r²SCAN+rVV10 gives a full inhibitor layer of methanesulfonic acid (bound by MeSO3H → CH3SO3* + ½ H2) on bare (100) face of TiN (1.78 nm² periodic slab, molecular surface concentration 5.6 nm⁻²) an average length of the O–Ti bonds anchoring the molecules to the surface of 2.04 Å, a mean q_B of the largest adsorbed fragment of each molecule of -0.70 e and a difference in cell dipole moment, inhibited minus uninhibited surface (positive if its positive end points outward) of -1.26 e Å.
rev-vdW-DF2 gives SiIOH/Mo5Si3(110) (Si-terminated) a shortest Si-Mo distance (adsorbate Si, surface Mo) of 2.51 Å, an O-H bond length of the adsorbed species of 0.97 Å, an O-Si bond length of the adsorbed species of 1.66 Å and a Si-I bond length of the adsorbed species of 2.53 Å.
rev-vdW-DF2 with HSE06 band edges gives Cl substituting for P in zinc-blende BP [F-43m, no. 216] (using elemental reference phases for the atomic chemical potentials) (remark: not checked against measurements) a defect formation energy at mid-gap of 4.31 eV and an equilibrium charge state for a mid-gap Fermi level of 1 e.
r2SCAN meta-GGA predicts that a periodically ordered alloy containing 1 Al_Ga per 6 Ga lattice sites in GaN [P63mc, no. 186] (B4 parent lattice, cell formula Ga5AlN6, cell symmetry P31m, total charge 0, shear plane (10-10), shear direction [-12-10], all other stresses zero) has a shear stress (true) at 21% applied shear strain of 19.3 GPa, a shear stress (true) at 24.5% applied shear strain of 20.6 GPa, a shear stress (true) at 28% applied shear strain of 20.9 GPa and a shear stress (true) at 31.5% applied shear strain of 20.0 GPa.
optB88-vdW//rev-vdW-DF2 gives the reaction of adsorbed cyclo[C(CHCH2)CHCH(O)CHCHCH] with adsorbed O to adsorbed cyclo[C(CCH2)CHCH(O)CHCHCH] and OH on Mo(111) (remark: the same calculation in rev-vdW-DF2 missed its lab check) an energy barrier measured from the isolated adsorbed reactants of 1.10 eV.
ωB97M-V without VV10//ωB97X-D3(BJ) predicts that gaseous TaO(NH2)3 (name: triamidooxotantalum) (remark: not checked against measurements) has an orientationally averaged static electronic polarizability of 10.6 Å³.
r²SCAN with a full core hole predicts that an O atom (neighbours Ga at 1.89 Å (which has 4 O), Zn at 1.91 Å (5 O), In at 2.11 Å (5 O), In at 2.29 Å (5 O)) in amorphous In-Ga-Zn-O (In:Ga:Zn = 3:1:1) (pristine, quenched model 4, 1 eV broadening, energies calibrated against the measured ZnO peak) (remark: such values missed their lab check; a learned potential made the glass) has an onset energy of the oxygen K-edge NEXAFS spectrum at the 0.25 Mb level of 532.62 eV, an O K-edge XAS centroid (528–548 eV) of 538.48 eV and an energy position E_max of the only O K-edge XAS maximum of 536.6 eV.
r²SCAN+rVV10//rev-vdW-DF2 predicts that CH3N(CH)NH* → CH3N(CH)N* + H* on Pt(111) (remark: not checked against measurements) has a reaction energy at infinite separation of the adsorbed species of 0.17 eV.
HSE06 hybrid DFT predicts that wurtzite GaN with 4.17% Ca and 4.17% Si on the cation sublattice (single-domain, fully relaxed Ga44Ca2Si2N48 supercell, one special quasi-random structure) (remark: not checked against measurements) has an e33 of 0.79 C/m2, an e31 of -0.41 C/m2, an e15 of -0.31 C/m2 and an e31,f piezoelectric coefficient of a substrate-clamped film of -0.63 C/m2.
r²SCAN+rVV10 with its own Born charges and ε∞ gives rutile-phase TiO2 containing 2 Ga in place of Ti and 1 vacant O site per 8 formula units (lowest-energy configuration found, (110) film epitaxially strained to MoO2, space group P1, ideal rutile axes with a ≤ b, single domain at 0 K and constant strain) (remark: this method missed its lab check; for one orientation of the dopants; the cell is polar, so this may be a frozen ferroelectric's response; undoped rutile TiO2 comes out much too soft) an ε_s along a of 39.7, a static permittivity ε_b of 41.3 and a total (ionic + electronic) dielectric constant in the c direction of 31.7.
r²SCAN+rVV10 gives tetragonal (P42/nmc) ZrO2 with Si on 3.12% of the cation sites and uncompensated vacancies on 3.12% of the O sites (stress-free, one quasi-random Zr31SiO62 cell) (remark: not checked against measurements) a short lattice constant of the pseudocubic cell of 5.071 Å, a second-longest pseudocubic lattice parameter of 5.072 Å and a largest pseudocubic lattice parameter of 5.168 Å.
scalar-relativistic r²SCAN predicts that an isolated pair of neutral Lu and Os atoms (lowest electronic state found) has a highest occupied molecular orbital energy at a separation of 0.45 Å of -3.37 eV, a highest occupied molecular orbital energy at a separation of 0.5 Å of -2.95 eV, a highest occupied molecular orbital energy at a separation of 0.6 Å of -1.79 eV, a highest occupied molecular orbital energy at a separation of 0.7 Å of -1.91 eV, a highest occupied molecular orbital energy at a separation of 0.8 Å of -2.34 eV and a highest occupied molecular orbital energy at a separation of 0.9 Å of -2.60 eV.